Calculated properties

trigonal Mo2V2S3Se5 (P3m1), substitutional iron on the vanadium site (next to 6 Se), 1/6 substitution | r²SCAN+D3(BJ) (remark: doubtful) | energy of substitution: 1.57 eV
cubic lead diselenide (Pa-3), (110) face, 10.1 Å slab | SevenNet-l3i5 (machine-learned potential) | surface energy σ: 0.17 J m⁻²
Sc5Rh6Ga (Immm), neutral Sc vacancy (site 3 of 3), 24-atom cell | PBEsol | average DOS within approximately ±0.4 eV of the Fermi level: 0.342 states/eV per atom
tetragonal PdCuGa (I4mm) | PBEsol | elastic constant C44: 73.30 GPa
orthorhombic Si3C2Ge (Pmn21), (100) face, 9.3 Å slab | r²SCAN | CBM depth below vacuum: 4.71 eV
ReSeTe (F-43m), (001) surface, 15.3 Å film | r²SCAN | surface energy σ: 0.56 J m⁻²
tetragonal Fr5AuBr4 (I4/mmm), (100) face, 5.2 Å slab | r²SCAN | ionisation energy: 4.67 eV
tetragonal HfTaSi (P4/mbm) | r²SCAN | average DOS within approximately ±0.4 eV of the Fermi level: 0.471 states/eV per atom | arithmetic mean of the Voigt and Reuss shear moduli: 129.6 GPa | modulus of elasticity (Hill average): 314.3 GPa | elastic constant C11: 333.3 GPa | elastic constant C12: 121.6 GPa | elastic constant C13: 103.3 GPa
cubic CuNi5Se8 (F-43m) | LDA | heat of formation: -0.32 eV per atom
wurtzite cadmium(II) telluride, substitutional vanadium on the cadmium site, 1/18 substitution | PBEsol (remark: doubtful: the moment doesn't fit the electron count, so bands are partly filled on this k-mesh) | M_tot per cell: 2.75 μB | max. atomic spin moment m_s: 2.401 μB
CaRh3Sn2 (P6mm), neutral Rh vacancy, 36-atom cell, from the pure elements | PBEsol | E_f: 1.11 eV
Mo10B5C (F222), far pair | LDA | average DOS within approximately ±0.4 eV of the Fermi level: 0.550 states/eV per atom